Computed values

a 4-atom Fe cluster on bare Si(100), with buckled dimers (p(2×2)), lowest form found, unreacted with the surface; r²SCAN+rVV10 (remark: this method missed its lab check; an atom lies within the surface; the lowest form lies wholly beneath the top layer; rests on an intact structure that is metastable against reacting with the surface; its magnetic state differs between methods; the flat form isn't level); energy per atom relative to the bulk metal 0.86 eV; Eb/n relative to isolated gas-phase atoms (positive = bound) 4.02 eV